compound & case & functional & remark & result \\
\hline
NaCl-type tin arsenide & - & r2SCAN+SOC + Boltzmann transport & the same calculation in r2SCAN missed its lab check; the phonons aren't converged & intrinsic (phonon-limited) resistivity ρ at 295 K 9.76 uOhm cm; intrinsic (phonon-limited) resistivity ρ at 373 K 12.5 uOhm cm; intrinsic (phonon-limited) resistivity ρ at 673 K 22.6 uOhm cm \\
amorphous La2O3 & one H2O molecule, at one cell's lowest site, centred 2.64 Å from the nearest atom of the undisturbed glass, closest contact H to O 1.54 Å & rev-vdW-DF2 on r2SCAN+rVV10 geometries & not checked against measurements; a learned potential made the glass; for the intact gas, which may also react with the glass; a structure isn't fully relaxed & solution energy (relative to the free gas, negative if bound) -1.34 eV \\